- tetragonal CuZr2: r2SCAN density of states within about 0.2 eV of the Fermi energy 0.547 states/eV per atom
- MoS4W, atomically thin sheet, +4% biaxial strain in its plane: LDA electron affinity χ 4.8 eV